DFT results

| Formula | Case | Functional | Remark | Lower bound on log₁₀(r_TiN(100)/r_Si3N4) at 150 °C | Lower bound on log₁₀(r_TiN(100)/r_Si3N4) at 250 °C | Lower bound on log₁₀(r_TiN(100)/r_Si3N4) at 350 °C | Upper estimate of the log10 relative uptake rate, TiN (100) versus Si3N4, at 150 °C | Upper estimate of the log10 relative uptake rate, TiN (100) versus Si3N4, at 250 °C | Upper estimate of the log10 relative uptake rate, TiN (100) versus Si3N4, at 350 °C |
|---|---|---|---|---|---|---|---|---|---|
| clean TiN(100) vs. amorphous Si3N4 (4.3 NH2/nm², 4.3 NH/nm²) | initial uptake of RuO4 after the inhibitor ethanol (100 Pa; a full layer wherever it stays), precursor at 10 Pa | transition-state theory on r2SCAN+rVV10 (no better than guessing on published processes) | this method missed its lab check on sticking probabilities; first steps on ideal surfaces, not a film's selectivity; one patch of a glass that a learned potential made; the limits are for a further step that takes 1 s or no time; the slab has a lower form; this approach missed its lab check on selectivity; uptake on Si3N4 is rough; uptake on TiN(100) is rough | 7.5 | 6.9 | 6.4 | 10.4 | 9.2 | 8.4 |